HSE06 run on Ag2CdGeSeS3 (Cm) (remark: doubtful: it includes the strain energy of another functional's geometry) finished: energy relative to the composition-weighted average of Ag2CdGeS4 and Ag2CdGeSe4 in their I-42m forms = 2.791 meV atom⁻¹